When the (11-20) surface of MgBe2Zn2S5 (space group R3m) (5.5 Å film) is calculated with N12-SX (remark: doubtful: it includes the strain energy of another functional's geometry), the surface energy is 0.47 J/m2. We ran r2SCAN on the (0001) face of hexagonal UPt3 (9.9 Å slab) and found that its net magnetic moment is 0.47 μB/atom.